Computed values

Task: estimate the PBE result for the (001) face of Ni3Sn4 (space group C2/m) (5.1 Å film).
Answer: surface energy 0.8 J/m²